First-principles data

At the vdW-DF level, RhCu4Al5(110) (P4/m) (9.3 Å thin film) shows a work function φ of 4.1 eV. At the r2SCAN+rVV10 level, a Mn atom occupying a Co lattice site (site 3 of 6) in Co6NiCu5 (Pm) (1 in every 12 substituted) shows a DOS near E_F (about ±0.4 eV) of 0.683 states/eV per atom, a spin polarization near E_F of -56.78 %, a net spin magnetic moment per cell of 25.3 μ_B and a maximum local spin moment of 3.549 μ_B. According to PBEsol, a film with its surfaces parallel to the (010) planes of chromic oxide (≈8 Å thick, Cr → Al substitution at the outermost Cr sites) has a maximum local spin moment of 2.382 μ_B. According to PBEsol, BaPdAg2Ga4 (R-3m) has a lowest ω_opt(Γ) (< 0 if imaginary) of 48.23 1/cm.